HSE06 run on PdAl2 (Fm-3m) finished: density of states within about 0.2 eV of the Fermi level = 0.330 states/eV per atom, mean Fermi velocity = 12.41 10⁵ m/s
r²SCAN run on Mo2P3 (P-6m2), +2.25% biaxial strain in the (0001) plane finished: density of states within about 0.2 eV of the Fermi level = 0.187 states/eV per atom, energy relative to the unstrained cell = 13.59 meV/atom, mean in-plane stress, positive in tension = 5.942 GPa
HSE06 run on Ni2Ge (Pmmn) finished: density of states within about 0.2 eV of the Fermi level = 0.234 states/eV per atom
r2SCAN+rVV10 run on MgLaPdSi2 (I-4m2) finished: density of states within about 0.2 eV of the Fermi level = 0.247 states/eV per atom
r2SCAN+SOC run on LaZnAl (Imm2), -2% biaxial strain in the (001) plane finished: density of states within about 0.2 eV of the Fermi level = 0.506 states/eV per atom, energy relative to the unstrained cell = 7.026 meV/atom, mean in-plane stress, positive in tension = -2.489 GPa
WC run on RuIr5 (Cmmm), +3% biaxial strain in the (001) plane, other dimensions held finished: density of states within about 0.2 eV of the Fermi level = 0.971 states/eV per atom
rSCAN run on SrMgSi3 (I-4m2), on the lattice of SrMgAl3 finished: density of states within about 0.2 eV of the Fermi level = 0.264 states/eV per atom
WC run on TaInS2 (P-6m2), +2.4% uniaxial strain along [0001] finished: density of states within about 0.2 eV of the Fermi level = 0.356 states/eV per atom, mean Fermi velocity = 5.182 10⁵ m/s, uniaxial stress, positive in tension = 2.734 GPa
LDA run on TiMo3 (Cmcm), on the lattice of TiV3 finished: density of states within about 0.2 eV of the Fermi level = 0.657 states/eV per atom
optB88-vdW run on HfTaZn (Fmmm) finished: density of states within about 0.2 eV of the Fermi level = 0.867 states/eV per atom
PBEsol run on B4N2PAs (R3m) finished: density of states within about 0.2 eV of the Fermi level = 0.048 states/eV per atom, shear modulus (Hill average) = 134.4 GPa, Young's modulus (Hill average) = 331.1 GPa, elastic constant C11 = 337.7 GPa, elastic constant C12 = 128.6 GPa, elastic constant C13 = 97.21 GPa
SOGGA run on TaNbSi3As (Cm) finished: density of states within about 0.2 eV of the Fermi level = 0.556 states/eV per atom
LAK run on hexagonal ZrO (P-62m) finished: density of states within about 0.2 eV of the Fermi level = 0.021 states/eV per atom
LDA (VWN) run on HfAuCd2 (F-43m) finished: density of states within about 0.2 eV of the Fermi level = 0.391 states/eV per atom, mean Fermi velocity = 6.365 10⁵ m/s
HSE06 run on SrCaMgGa (F-43m) finished: density of states within about 0.2 eV of the Fermi level = 0.464 states/eV per atom, mean Fermi velocity = 7.103 10⁵ m/s, shear modulus (Hill average) = 18.88 GPa, Young's modulus (Hill average) = 46.23 GPa, elastic constant C11 = 41.36 GPa, elastic constant C12 = 21.24 GPa
LDA run on fluorite-type CoSi2 (Fm-3m) finished: density of states within about 0.2 eV of the Fermi level = 0.336 states/eV per atom, mean Fermi velocity = 7.559 10⁵ m/s
r²SCAN run on TiMo2TaSi4 (Pmm2), -3% uniaxial strain along [010] finished: density of states within about 0.2 eV of the Fermi level = 0.473 states/eV per atom, energy relative to the unstrained cell = 9.402 meV/atom, uniaxial stress, positive in tension = -5.141 GPa
optB88-vdW run on TiCuGe (P4/nmm) finished: density of states within about 0.2 eV of the Fermi level = 0.502 states/eV per atom
HSE06 run on VRh (Pmma) finished: density of states within about 0.2 eV of the Fermi level = 0.725 states/eV per atom, mean Fermi velocity = 4.391 10⁵ m/s
r2SCAN+rVV10 run on SiGeS2Se2 (P-3m1) finished: density of states within about 0.2 eV of the Fermi level = 0.131 states/eV per atom, shear modulus (Hill average) = 22.89 GPa, Young's modulus (Hill average) = 57.84 GPa, elastic constant C11 = 152.0 GPa, elastic constant C12 = 55.27 GPa, elastic constant C13 = 9.75 GPa
rVV10 run on Ag2HgPbS2Te2 (Fmm2) finished: density of states within about 0.2 eV of the Fermi level = 0.509 states/eV per atom
BEEF-vdW run on Y2PtAu (Amm2) finished: density of states within about 0.2 eV of the Fermi level = 0.656 states/eV per atom, mean Fermi velocity = 4.298 10⁵ m/s
LDA run on MgRuTe (F-43m) finished: density of states within about 0.2 eV of the Fermi level = 0.962 states/eV per atom, mean Fermi velocity = 4.351 10⁵ m/s
vdW-DF3-opt2 run on CaPd2Sn (P4/mmm) finished: density of states within about 0.2 eV of the Fermi level = 0.373 states/eV per atom, mean Fermi velocity = 6.766 10⁵ m/s
vdW-DF-C09 run on Sr2Hg2PAs (P-6m2) finished: density of states within about 0.2 eV of the Fermi level = 0.406 states/eV per atom
PBEsol run on TaNb2Mo (Immm) finished: density of states within about 0.2 eV of the Fermi level = 0.926 states/eV per atom, mean Fermi velocity = 4.913 10⁵ m/s, shear modulus (Hill average) = 57.58 GPa, Young's modulus (Hill average) = 158.4 GPa, Drude plasma energy (mean over directions) = 7.001 eV, resistivity times mean free path, ρλ (mean over directions) = 6.399 10⁻¹⁶ Ω m²
r2SCAN+rVV10 run on V5Ni (P2/m), +1.5% biaxial strain in the (001) plane finished: density of states within about 0.2 eV of the Fermi level = 1.190 states/eV per atom, energy relative to the unstrained cell = 4.539 meV/atom, mean in-plane stress, positive in tension = 3.598 GPa
AM05 run on SrCuGe3 (I4mm) finished: density of states within about 0.2 eV of the Fermi level = 0.232 states/eV per atom
optB88-vdW run on Pd4InGaAl4 (C2/m), at 9 GPa finished: density of states within about 0.2 eV of the Fermi level = 0.242 states/eV per atom
HSE12 run on Ti2Ru (P4/mmm) finished: density of states within about 0.2 eV of the Fermi level = 0.501 states/eV per atom
r²SCAN run on AgAu5Cd2 (I4/mmm) finished: density of states within about 0.2 eV of the Fermi level = 0.272 states/eV per atom
AM05+SOC run on Sn2ZrS3Te3 (P3m1) finished: density of states within about 0.2 eV of the Fermi level = 0.364 states/eV per atom